DFT results

1. trigonal Ga3AlP2As2 (P3m1, trigonal), neutral phosphorus on the gallium site (next to 4 As), 32-site supercell, all Δμ = 0 relative to the elemental phases: DFT (LDA) (remark: doubtful: it includes the strain energy of another functional's geometry) formation energy 2.17 eV
2. orthorhombic HfTiSi2 (Pmn2_1, orthorhombic): DFT-PBEsol a-axis length 3.693 angstrom, lattice parameter b 6.652 angstrom, c lattice constant 5.106 angstrom, crystallographic density Dx 7.480 g cm⁻³, average nearest-neighbor distance ⟨dNN⟩ 2.517 angstrom, minimum atomic pair distance r_min 2.424 angstrom
3. orthorhombic PbGeSSe (Pmn2_1, orthorhombic): HSE06@PBE (remark: doubtful: the step to a band edge, which was taken from another method's bands, may not hold here) calculated VBM–CBM gap 0.55 eV
4. Cd6S3TeSe2 (P31m): PET-OMat-S+D3(BJ) (machine-learned potential) bulk modulus 52 GPa
5. wurtzite tin carbide, (11-20) surface plane, H-terminated 3.5 Å slab: DFT-PBEsol calculated VBM–CBM gap 3.78 eV
6. silicon-II, (001) surface plane, 5.3 Å thin film: BLYP E_vac − EF 3.64 eV [expt.: Si (Fd-3m): work function = 4.85 eV (single crystal, (001) face, 2x1 reconstructed clean surface)]
7. PdPtTeSeS2, sheet: DFT-PBEsol (remark: doubtful) electron affinity (EA) 3.84 eV
8. PdAu2Cu5 (P4/mmm): DFT-PBE E_form -0.08 eV/atom
9. orthorhombic cadmium selenate (Cmcm, orthorhombic): rSCAN (remark: doubtful: it includes the strain energy of another functional's geometry) E_form -1.00 eV/atom [expt.: CdSeO4 (phase not stated): formation enthalpy = -634.12 kJ/mol (298.15 K, solution calorimetry)]
10. GeSiCSn (P3m1), (11-20) surface, 7.4 Å film: AM05 IP 4.45 eV
11. trigonal GeSi4C (P3m1, trigonal), neutral vacant silicon site (site 2 of 4), periodic cell with 24 atoms: DFT (r2SCAN) electronic density of states near the Fermi level (within about 0.4 eV) 0.159 states/eV per atom
12. monoclinic Hf4TiN5 (C2/m, monoclinic), neutral vacant hafnium site (site 2 of 2), 30-site supercell, all Δμ = 0 relative to the elemental phases: PET-OMat-S (machine-learned potential) formation energy 2.05 eV
13. ferroelectric LiNbO3 (R3c): DFT-PBE bulk modulus 105 GPa [expt.: bulk modulus = 112 GPa]
14. beta-silicon nitride, carbon on the nitrogen site (site 1 of 2), substitution level 1/16: r2SCAN+D4 (remark: doubtful: it includes the strain energy of another functional's geometry) ΔE_sub 3.68 eV
15. trigonal In2AlPAs2 (P3m1, trigonal): DFT-PBE isotropic aggregate VS 2.632 km/s, Debye temperature derived from elastic moduli 293.1 K
16. rhombohedral Li4MgHg2Ge (R3m, rhombohedral): DFT-PBEsol a-axis length 4.559 angstrom, c lattice constant 22.85 angstrom